crystal	symmetry	system	functional	remark	result
ordered As2S1.5Te1.5	-	isolated sheet, isotropic in-plane strain of +3%	LDA	doubtful	electron affinity χ 5.27 eV
SnHgS2	R-3m	at 1.5 GPa	r2SCAN	-	unit cell dimension a 4.004 Å; lattice parameter c 19.11 Å; calculated density 7.202 g cm⁻³; average nearest-neighbor distance 2.806 Å; avg. NN distance at the Hg site (6 neighbors) 2.808 Å
ordered Hf0.25Zr0.75S2	P-4m2	-	r2SCAN	-	orientationally averaged effective hole mass (harmonic average) 0.430 mₑ
Sc3NiZn2	P-3m1	on the lattice of Sc3PtZn2	r2SCAN	-	DOS within ~0.2 eV of EF 0.665 states/eV per atom